Simulation summary

According to r2SCAN+rVV10//rev-vdW-DF2, SiH3SiH2SiH2 on Si-terminated CoSi2(111) with 9.0 Cl atoms per nm² preadsorbed (slab cell with a surface area of 1.12 nm²) (remark: the same calculation in rev-vdW-DF2 missed its lab check on clean surfaces; the surface itself rearranges; the layer rearranges into a higher form than its reference, and a lower one may exist; a pose with a barely broken bond is lower; an adsorbed state may be short-lived; may include a further rebuilding of the surface; the clean surface was searched harder than the layer) has a weakening of adsorption relative to the clean surface (positive if weaker) of 1.72 eV.
According to HSE06 hybrid DFT, F on O's site next to Y on Zr's site in HfZrO4 in Pc (polar orthorhombic phase, Hf and Zr in alternate (001) planes, charge +1, spin 1/2, on the O site with 1 Hf and 2 Zr at a mean 2.11 Å, about C1 symmetry, nucleus: Zr with 7 O at 1.99 to 2.27 Å, 3.11 Å from the atom with the most spin) (remark: a lower, rearranged state exists; the isotropic part is numerically unsure by about 3 MHz; the isotropic part lacks core polarization) has an isotropic component of the ⁹¹Zr hyperfine tensor of 2.70 MHz.
At the HISS level, the Ge–Hf complex (Ge_Si–Hf_Si) in β-Si3N4 (spin magnetic moments of 1 and 0 μB in charge states -1 and -2, respectively, metastable in charge state -2) (remark: one charge is never the lowest (negative U); such values missed their lab check) shows a relaxation energy in charge state -1, from the equilibrium geometry of charge state -2 of 1.72 eV, a Huang-Rhys parameter for charge state -1, from the relaxed geometry of charge state -2 of 33, an effective phonon energy at charge -1, -1/-2 configuration coordinate of 48 meV, a relaxation energy in charge state -2, from the equilibrium geometry of charge state -1 of 1.31 eV, a Huang-Rhys parameter for charge state -2, from the relaxed geometry of charge state -1 of 23 and an effective phonon energy at charge -2, -1/-2 configuration coordinate of 52 meV.
According to HSE06-D3(BJ)//r2SCAN+rVV10 with a ωB97M-V cluster correction, the etch step (*Ge)(*Si)GeF2 + H(g) → (*Si)GeHF2 + *Ge• (H• breaking the Ge-Ge back bond; once the site has reacted with 1 F2) on Si0.5Ge0.5(100)(2×1) with two F per dimer (one on each atom) (at a site with one Ge that starts bonded to F at 1.72, F at 1.78, Si at 2.40 and Ge at 2.43 Å, whose 2.43 Å bond breaks, 1.22 nm² cell) (remark: not checked against measurements; one random arrangement of the alloy) has a relative energy of the product (separated reactants = 0) of -1.05 eV.
At the ωB97M-V with measured sublimation enthalpies level, the reaction Cu(hfac)2(g) + HCOOH(g) → Cu(s) + 2 Hhfac(g) + CO2(g) (Hhfac: hexafluoroacetylacetone (enol), hfac: hexafluoroacetylacetonate) (remark: this method missed its lab check) shows a 298 K reaction enthalpy of -0.75 eV.
At the DD-PBE0 on HSE06 geometries level, the In–Li complex (In_Hf–Li_i) in baddeleyite-type HfO2 (charge +1, spin 1/2, about C1 symmetry, nucleus: O with 2 Hf at 2.06 to 2.13 Å, 1 Li at 2.13 Å and 1 In at 2.15 Å, 4.95 Å from the atom with the most spin) shows an isotropic hyperfine parameter a for ¹⁷O of -4.33 MHz, a ¹⁷O anisotropic HFCC A_aniso (A∥ = A_iso + 2A_aniso) of -4.30 MHz and a net unpaired spin inside the atomic Voronoi polyhedron of 0.024 electrons.
According to RPBE on r2SCAN+rVV10 geometries, one rhenium atom on an unsupported 1T-PtS2 monolayer with two sulfur vacancies, one on each side, at the closest possible distance (remark: not checked against measurements; may not be converged; the empty opening is metastable; a trap on the path costs more to leave) has a permeation barrier across the sheet, referenced to the landing site of 0.52 eV.
According to HSE06 on r2SCAN geometries, an O atom (bonded to 1 Ga and 2 Zn; 3.24 Å from the defect) at an O vacancy holding one H (charge +1; as H on metal; the missing O was bonded to 1 Ga and 3 Zn; nearest metals Ga at 1.9 Å, Zn at 2.1 Å, Zn at 2.7 Å, Ga at 2.8 Å and Zn at 3.1 Å) in amorphous Ga-Zn oxide (Ga:Zn = 1:1) (remark: such values missed their lab check; a learned potential made the glass) has a C_Q(¹⁷O) of 5.55 MHz.
According to LAK ΔSCF on r2SCAN geometries, an O atom (neighbours Ga at 1.82 Å (which has 4 O), In at 2.08 Å (5 O), In at 2.11 Å (4 O); 2.57 Å from the defect) at an O vacancy (charge 0; the missing O was bonded to 2 In and 1 Ga; nearest metals In at 1.3 Å, In at 1.9 Å, Ga at 2.6 Å, Zn at 3.1 Å and In at 3.9 Å) in amorphous mixed oxide of indium, gallium and zinc in the atomic proportions 4:1:1 (remark: not checked against measurements; a learned potential made the glass) has a ΔE_B(O 1s) with respect to the pristine-film O average of -0.06 eV.
According to HISS + transition-state theory with r2SCAN prefactors, O-site vacancy in amorphous quaternary In–Si–Zn–O, In:Si:Zn = 3:1:2 (averaged over sites) (remark: a learned potential made the glass; not checked against measurements) has a log10 of the vacancy hop rate (s⁻¹), lowest-barrier hop, charge state +2, 100 °C of 2.2, a log10 of the vacancy hop rate (s⁻¹), lowest-barrier hop, charge state +2, 250 °C of 5.4 and a log10 of the vacancy hop rate (s⁻¹), lowest-barrier hop, charge state +2, 400 °C of 7.1.
According to HSE06 ΔSCF on r2SCAN geometries, a Zn atom (neighbours O at 1.95, 1.98, 1.99 and 2.09 Å; nearest metal Zn at 2.81 Å; 2.42 Å from the defect) at interstitial H (charge +1; as a hydroxyl; nearest metals Zn at 2.4 Å, Zn at 2.5 Å, Zn at 2.5 Å, Zn at 2.6 Å and Zn at 2.6 Å) in amorphous Ga-Zn mixed oxide with a molar Ga-to-Zn ratio of 1:5 (remark: not checked against measurements; a learned potential made the glass; without the cell's charged background, about 0.2 eV higher per unit of positive charge) has a ΔE_B(Zn 2p) with respect to the pristine-film Zn average of 0.46 eV.
At the RPBE on r2SCAN geometries level, interstitial Re in amorphous Ru50Zr50 (initially placed in the largest voids and relaxed, averaged over sites) (remark: the same calculation in r2SCAN missed its lab check; a learned potential made the glass; single hops understate the barrier to diffusion) shows a minimum single-hop barrier of 0.99 eV.
At the rev-vdW-DF2 level, the band of the torsion of CH3 bonded to three Ru (mixed with the rock of CH3 bonded to three Ru; 3 modes per cell) at the reacting site after the step AlMe2* → AlMe* + Me* (earlier: AlMe3 monomer dissociates at its bond to Me) on adsorbate-free Ru(0001) (1.0 nm² per periodic cell) (remark: such values missed their lab check in r2SCAN+rVV10; one Me had left the Al atom beforehand, which the equation doesn't show; the product may have lower forms) shows an intensity-weighted mean harmonic frequency of 466 cm-1.
According to r2SCAN+rVV10, antipolar o-HfO2 (Pbca) with 6.25% Sc cation substitution compensated by 1.56% vacancies on the O sublattice (Hf30Sc2O63 SQS supercell, one configuration, matched to the polar phase's (111) plane at +3% biaxial strain, own lowest-energy orientation) (remark: not checked against measurements) has an energy relative to the polar orthorhombic Pca2_1 film of 7.9 meV per formula unit.
At the optB86b-vdW on r2SCAN geometries level, La diffusion by exchange with a vacancy in Ti5Si3 in P63/mcm (Ti sublattice, paired with V_Ti, rich limits at the elemental references or the onset of spontaneous vacancy formation, other compounds not considered) (remark: the same calculation in r2SCAN missed its lab check; an upper bound; diffusion in real samples may be far faster) shows an E_a for diffusion, equilibrium c_v, Ti-rich of 5.22 eV and an E_a for diffusion, equilibrium c_v, Si-rich of 3.98 eV.
At the r2SCAN ΔSCF on r2SCAN+rVV10 geometries level, an O atom (in C6O5W; bonded to C, and to Ga of the surface; O-C 1.19 Å, O-surface Ga 2.14 Å) of reacted W(CO)6 (split into C6O5W (on Ga and N) and O (on Ga)) on bare, unpassivated (10-10) GaN (adsorption density 1.01 nm⁻²) (remark: its lab check passed, but had no case like this; other products may be lower) shows an O 1s binding energy (referenced to the vacuum level of the adsorbate-free surface, calibrated to one measured line) of 537.83 eV.